formula & space group & system & theory & remark & result & experiment \\
\hline
monoclinic ordered GeSSe0.5Te0.5 & Cm & - & rev-vdW-DF2 & - & mean atomic volume 23 A^3/atom & - \\
orthorhombic ordered Ta0.5Nb0.5NiSi & Pmn21 & at 12 GPa & vdW-DF-cx & - & density of states within about 0.4 eV of the Fermi energy 0.564 states/eV per atom & - \\
trigonal BiFe2F9 & P321 & - & PET-OMat-S (machine-learned potential) & not the ground state; doubtful: it relaxed to a cell whose proportions differ from the given one's by over 8%; without LO-TO splitting & highest Γ-point phonon frequency 590 cm^-1 & - \\
orthorhombic silver gallium telluride & Ima2 & - & mBEEF & doubtful: it includes the strain energy of another functional's geometry & E − E(P-4m2 ordering) 37.80 meV/atom & - \\
thortveitite-type indium germanate & - & -3.6% biaxial strain in the (100) plane, other dimensions held & HSE06 & - & calculated lowest direct bandgap 4.418 eV; E_strain 37.35 meV/atom; average in-plane stress (tensile positive) -13.12 GPa & unstrained In2Ge2O7 (C2/m): band gap = 4.43 eV \\
cubic VGaF3 & Pm-3m & +2% biaxial strain in the (001) plane & r²SCAN+rVV10 & - & mean atomic volume 14 A^3/atom & - \\
Au4Ga3Bi3 & P3m1 & on the lattice of Au4Ga3Sb3 & PET-OMAD-S (machine-learned potential) & - & bulk modulus B0 105 GPa & - \\
hexagonal Mg2Ga2O5 & P63/mmc & - & HSE06+BSE & - & optical reflectivity at a wavelength of 589 nm 10.60 %; refractive index at 589 nm 1.966 & - \\
cubic monosilane & I-43m & - & r²SCAN+D3(BJ) & doubtful: two programs disagree under rVV10 & mean atomic volume 13 A^3/atom & - \\
tetragonal ordered PbS0.4Se0.2Te0.4 & I4mm & +3% biaxial strain in the (110) plane & r2SCAN & - & electron band mass 0.58 m_0 & - \\
Y2Co5P2 & P4/mmm & -1.5% biaxial strain in the (001) plane & PBEsol & - & strain perpendicular to the (001) plane 1.443 % & - \\
monoclinic BaHfBi2O8 & C2/m & - & HSE06 & - & formation energy -1.7 eV per atom & - \\
orthorhombic Mg2SnSe4 & Cmc21 & - & MACE-MPA-0 (machine-learned potential) & - & mean atomic volume 24 A^3/atom & - \\
hexagonal Nb6FeSb2 & P-62m & - & r2SCAN & - & ρ_calc 8.710 g/cm^3; nearest-neighbor distance averaged over all atoms 2.689 Å; lattice constant a 7.374 Å; cell length c 3.469 Å; average first-shell bond length around the Nb site 2.994 Å & - \\
tetragonal Ti3NbRu2 & P4/mmm & on the lattice of Ti3NbCo2 & LDA & - & density of states within about 0.2 eV of the Fermi energy 0.571 states/eV per atom & - \\
rhombohedral RbAuF6 & R-3m & - & ωB97X & - & calculated Eg 9.8 eV & - \\